Crystal, Symmetry, Case, Theory, Remark, Result
AlMg₁₅Si₁₅BAs₂₄P₈, P1, -, r2SCANh, -, cell volume per atom 22.3 Å^3/atom
Cs4NiPtAs4, C2/m, -, HSE06, -, theoretical direct gap E_g^dir 1.76 eV; bandgap calculated with spin–orbit coupling (SOC) 1.49 eV
Nb₁₄GaLi₁₃O₂₈, P3̄, H interstitial (Hᵢ), "the study of a defect (r2SCAN, against HSE06's band edges)", -, E_f(defect) at E_F = (E_V + E_C)/2 for the most favorable chemical potentials 2.42 eV
Ta₂BaSe₄, Pbcm, -, optB88-vdW, -, net spin moment 0.00 Bohr magnetons per atom
BeB₂O₄, I4̄, (102) surface plane, r2SCAN, -, surface energy γ 1.41 J/m2
ordered RuTe₀.₅S₁.₅, P2₁, -, r2SCAN+rVV10, -, volumetric mass density 7.07 g cm⁻³; cohesive energy of the solid 4.73 eV per atom
PbGe₁₂Si₁₁O₄₈, P1, -, HSE06, -, theoretical electronic band gap 4.16 eV
SrCu2SiSe4, I-42m, -, r2SCAN+rVV10, -, volumetric mass density 5.16 g cm⁻³; E_hull (compound itself excluded from the hull) 47 meV atom⁻¹; cohesive energy of the solid 4.06 eV per atom
Y₃K₂BO₄N₂, R3̄m, -, r2SCAN0, -, cell volume per atom 15.2 Å^3/atom
ordered SrZnSn₀.₅Si₀.₅, Pmmn, -, r2SCAN, -, volumetric mass density 4.81 g cm⁻³; E_hull (compound itself excluded from the hull) 13 meV atom⁻¹; cohesive energy of the solid 2.97 eV per atom; density of states at the Fermi level 0.18 per eV per atom
K₂ZnN₄, C2/m, -, r2SCAN+rVV10, -, shear modulus μ 13 GPa; elastic modulus 33 GPa
K2PdSnSe4, I4/mcm, -, r2SCAN, -, heat of formation -0.90 eV per atom
wulfenite (PbMoO4), I41/a, -, HSE06, -, theoretical electronic band gap 3.99 eV
NiPdAl2, P4/mmm, -, r2SCAN, -, shear modulus μ 71 GPa; elastic modulus 187 GPa
SiC₂N₄, I4₁22, -, r2SCAN, -, cell volume per atom 38.5 Å^3/atom
Zn₂CdBeP₈, C2, -, HSE06, -, theoretical electronic band gap 1.87 eV
Ti3P-type Ta₃Si, -, single manganese impurity atom, r2SCAN, -, enthalpy of solution of Mn substituting for Si 0.79 eV; enthalpy of solution of Mn substituting for Si at the solubility limit 1.06 eV; misfit volume of substitutional manganese on the silicon sublattice -0.2 Å3; Mn–vacancy binding energy for Mn on the Si site 0.27 eV
Ni₃Co₃Ti₂, P6̄m2, -, r2SCAN, -, theoretical electronic band gap 0.00 eV
Al₂CuLiS₄, I4̄, -, HSE06, -, theoretical direct gap E_g^dir 3.62 eV
HfPtS₄, P3̄m1, -, r2SCAN+rVV10, -, net spin moment 0.00 Bohr magnetons per atom
Li5Be2Mo8Si14N32, P-3m1, -, r2SCAN+rVV10, -, heat of formation -1.15 eV per atom
Ga₃Be₄Ge₂As₃Te₄, P222₁, (110) surface plane, r2SCAN+rVV10, -, surface energy γ 0.69 J/m2
ordered MgTe₀.₀₈S₀.₉₂, Immm, -, r2SCAN, -, net spin moment 0.00 Bohr magnetons per atom
PaPt5Al, P4/mmm, (113) surface, r2SCAN, -, workfunction 4.69 eV
TiAlO₃, Cc, -, r2SCAN+U, -, cell volume per atom 9.6 Å^3/atom
Yb₃AsN, Pnma, -, r2SCAN, -, shear modulus μ 35 GPa; elastic modulus 90 GPa
Re₇CN₂, P6̄m2, -, PBEsol, -, volumetric mass density 19.16 g cm⁻³; E_hull (compound itself excluded from the hull) 1 meV atom⁻¹; density of states at the Fermi level 0.31 per eV per atom
Co3PtCu2, P-3m1, -, r2SCAN, -, cell volume per atom 11.9 Å^3/atom
RuTeS, P2₁3, (201) surface plane, r2SCAN+rVV10, may be polar, surface energy γ 1.51 J/m2
AlVFe₂, P4/mmm, -, r2SCAN, -, net spin moment 0.00 Bohr magnetons per atom
ordered NiGe₀.₅Si₀.₅, P2₁/m, -, PBEsol, -, net spin moment 0.00 Bohr magnetons per atom
IrInCs₂Te₂Se₂, R3̄m, -, r2SCAN, -, cell volume per atom 30.9 Å^3/atom